formula & space group & system & functional & remark & result \\
\hline
(102)-oriented Be3CdTe4 surface & I-42m, #121 & - & r2SCAN+rVV10 & - & E_vac − E_VBM 5.55 eV \\
Pt15IrTi16Ge16 & I-43m, #217 & - & r2SCAN & - & D_calc 9.96 g/cc; energy relative to competing phases 1 meV/atom; atomization energy per atom 5.74 eV/atom; total DOS at the Fermi energy 0.25 per eV per atom \\
Mg2HfV2O6 & Pnma & - & r2SCAN+U & - & computed VBM–CBM gap 3.00 eV \\
Zn2P3N6 & I-43m, #217 & - & r2SCAN & - & volume 11.7 Å^3/atom \\
beryllium bicarbonate (Be(HCO3)2) & C2/c, #15 & - & r2SCAN & - & computed VBM–CBM gap 6.91 eV \\
hexagonal Laves phase Ru2Y & - & interstitial helium atom (He_i) & r2SCAN & in a cell of 12 atoms & binding energy (BE) of one additional He atom -2.80 eV; relaxation volume of one He interstitial 6.4 Å³ \\
Al3BiTe6 & C2/m, #12 & - & r2SCAN+rVV10 & - & D_calc 5.30 g/cc; atomization energy per atom 3.29 eV/atom \\
(201)-oriented Cu4NiSr surface & Cmmm, #65 & spin-unpolarized & r2SCAN & - & work function Φ 3.43 eV \\
β-Al2TiO5 & Cmcm & ion: Cu, by: interstitial, directions: 1 & r2SCAN (on a learned potential's structures, which DFT didn't relax again where its forces were small, with any size correction from that potential's own relaxations) & - & interstitial Cu migration barrier along the lowest-energy path 1.25 eV \\
MgAgPS4 & Pna2_1, #33 & - & r2SCAN+rVV10 & - & ΔHf -0.66 eV/atom \\
In2GaN3 & Pna21 & (130) surface & r2SCAN & - & surface energy per unit area 1.54 J/m2 \\
AlCrAu2 & I4/mmm, #139 & - & r2SCAN & - & ΔHf -0.25 eV/atom \\
Ac3LaO4Te2 & C2/m, #12 & - & HSE06 & - & ΔHf -3.15 eV/atom \\
TiSnMoO7 & P21/c & - & r2SCAN+rVV10 & - & D_calc 5.39 g/cc; energy relative to competing phases 39 meV/atom; atomization energy per atom 5.83 eV/atom \\
BaPaN2 & Fd-3m & - & r2SCAN+rVV10 & - & D_calc 9.31 g/cc; energy relative to competing phases 39 meV/atom; atomization energy per atom 6.14 eV/atom; total DOS at the Fermi energy 0.55 per eV per atom \\
La4FeIr5 & C2/m & - & r2SCAN & - & shear modulus 23 GPa; E-modulus 66 GPa \\